Crystal, Space group, Case, Functional, Remark, Result
Fe6GeO8, Fm-3m, at 6 GPa, AM05, -, magnetization M 0.80 μ_B/atom
CoPtO4, I41md, no spin, PBEsol, -, electronic density of states near the Fermi level (within about 0.4 eV) 0.761 states/eV per atom; E − E(FM start) 40.36 meV per Co atom
stannic fluoride, I-43m, -, HSE06+BSE, -, binding energy Eb of the lowest-energy direct exciton 1.441 eV; energy of the lowest optically active exciton 4.117 eV; refractive index at λ = 589 nm from the Bethe–Salpeter equation 1.598
HfZrB, P2/m, -, vdW-DF3-opt1, doubtful: it includes the strain energy of another functional's geometry, formation energy -0.50 eV atom⁻¹